Simulation summary

When intermetallic CaAg4In6 [I-42m] is calculated with r²SCAN, the electric field gradient (EFG) Vzz at calcium nuclei is 1.30 ×10²¹ V/m², the EFG asymmetry parameter η at the Ca site is 0.00, the Ca quadrupolar coupling constant CQ (absolute value) is 1.28 MHz, the highest zero-field quadrupole resonance frequency of the Ca nuclei is 0.274 MHz, the electric field gradient (EFG) Vzz at silver nuclei is -2.34 ×10²¹ V/m² and the EFG asymmetry parameter η at the Ag site is 0.89.